When TaMo2ReS4Te4 [Pm, #6] is calculated with PBE+D3(BJ), the mean distance from Mo to its 2 nearest neighbours is 2.406 Å and the mean distance from Ta to its 2 nearest neighbours is 2.451 Å.